Task: estimate the B3LYP result for a neutral N interstitial in ScAlN2 in P3m1 (36-atom cell).
Answer: calculated highest occupied to lowest unoccupied eigenvalue gap 2.137 eV, total spin moment m$_s$ of the cell 1 Bohr magnetons and largest atomic spin magnetic moment 0.207 Bohr magnetons

Task: estimate the PBEsol result for Ga$_5$As$_3$Sb$_2$ in Cm.
Answer: calculated highest occupied to lowest unoccupied eigenvalue gap 0.068 eV

Q: What does PBE give for Si-XII?
A: The calculated highest occupied to lowest unoccupied eigenvalue gap is 0.000 eV.

Task: estimate the PBE result for an As$_{Si}$ center (next to 4 Si) in SnGeSi$_4$ in P3m1 (1 in 16).
Answer: calculated highest occupied to lowest unoccupied eigenvalue gap 0.000 eV

Q: What does B3LYP give for a Cd$_{Al}$ center in Sc$_2$InAlN$_4$ in Pmm2 (1 in 4)?
A: The calculated highest occupied to lowest unoccupied eigenvalue gap is 0.000 eV.

Q: What does rSCAN give for SiGe7 in Amm2?
A: The calculated highest occupied to lowest unoccupied eigenvalue gap is 0.000 eV.

Q: What does WC give for BaCd$_2$CSe in P3m1 (under -1% of biaxial strain in the (0001) plane (on the ordered crystal's own axes))?
A: The calculated highest occupied to lowest unoccupied eigenvalue gap is 0.000 eV.

Q: What does LDA give for MgGeN$_2$ in P3m1 (under -0.5% of biaxial strain in the (0001) plane (on the ordered crystal's own axes))?
A: The calculated highest occupied to lowest unoccupied eigenvalue gap is 0.042 eV.